Simulation summary

Neutral interstitial Cu in Pt₂Ta₂ZrSe₁₀ in P3m1, trigonal (45-atom supercell, referenced to the pure elements) was studied in HSE06+D3(BJ) (remark: doubtful: it includes the strain energy of another functional's geometry), where its defect formation energy equals -0.55 eV.